compound & symmetry & system & theory & remark & result \\
\hline
TiTa2W & P4/mmm, #123 & - & HSE06 & - & bulk modulus K 192 GPa \\
Y2CuNi & P4/mmm & - & PBEsol & - & DOS within ~0.2 eV of E_F 0.727 states/eV per atom; modulus of rigidity (Hill average) 35.14 GPa; VRH Young's modulus 92.64 GPa; second-order elastic constant C11 133.9 GPa; second-order elastic constant C12 60.97 GPa; second-order elastic constant C13 61.16 GPa \\
ordered Al0.75In0.25Se & Pm-3m, #221 & +1.6% [110] uniaxial strain & WC & doubtful & DOS within ~0.2 eV of E_F 0.491 states/eV per atom \\
NaFeO6Br & P312, #149 & - & HSE06 & - & heat of formation -0.43 eV per atom \\
WZrC2 & R-3m, #166 & - & PBEsol & - & DOS within ~0.2 eV of E_F 0.284 states/eV per atom; Fermi velocity averaged over the Fermi surface 6.000 10⁵ m/s; ħω_p (directional average) 5.102 eV; basal-plane Drude plasma energy ħω_p 5.269 eV; ω_p ∥ c 4.749 eV; ρ × λ (directional average) 12.02 10⁻¹⁶ Ω m² \\
Ta2Pd & I4/mcm, #140 & - & EAM (force field) & - & modulus of rigidity (Hill average) 60.22 GPa; VRH Young's modulus 165.8 GPa; second-order elastic constant C11 303.4 GPa; second-order elastic constant C12 232.6 GPa; second-order elastic constant C13 173.3 GPa; second-order elastic constant C33 271.6 GPa \\
Sc2ZrAg3 & P4/mmm, #123 & - & PBEsol & - & basal-plane resistivity scaling figure of merit (ρ_0λ) 9.172 10⁻¹⁶ Ω m²; (ρλ)_c 13.09 10⁻¹⁶ Ω m²; Voigt-Reuss-Hill Poisson ratio ν_VRH 0.379 \\
Mo3Al & Cmcm & on the lattice of Ta3Al & r2SCAN & - & mean nearest-neighbour (NN) spacing 2.700 Å; average of the 14 shortest interatomic distances from the Mo site 3.037 Å \\
B2BrI5 & Pm & at 2 GPa & PET-OMat-S+D3(BJ) (machine-learned potential) & - & volume 31.4 Å3/atom \\
YTlGeI6 & P312 & - & HSE06 & - & computed minimum direct band gap 3.592 eV; hole conductivity effective mass (directional harmonic mean) 2.373 mₑ \\
B4AsP3 & P-43m, #215 & - & GFN1-xTB (tight binding) & - & empirical-model Hv 20.06 GPa; polycrystalline P-wave velocity 9.696 km/s; polycrystalline transverse sound velocity 6.096 km/s; θ_D from the mean sound velocity 866.7 K \\
NiSbAs & Pmn2_1, #31 & - & PBEsol & without LO-TO splitting & highest phonon wavenumber at q = 0 (without LO–TO splitting) 268 cm-1 \\